SrCa2Te2Se [C2/m] by optB88-vdW (remark: doubtful: it includes the strain energy of another functional's geometry) → energy of mixing ΔE_mix (reference states: SrCa2Te3 and SrCa2Se3, both in space group P-3m1) 20.07 meV/atom